Simulation summary

Compound	Space group	System	Theory	γ_surf [J/m^2]
Zn3HgS4	Pmn2_1	(100) face	r²SCAN	0.4
RhPrTe	F-43m	(100) face	r²SCAN	0.9
FePd6	C2/m	(20-1) surface	r²SCAN	1.9
BSBr	Pca2_1	(010) face, alternate slab termination	r²SCAN+rVV10	0.3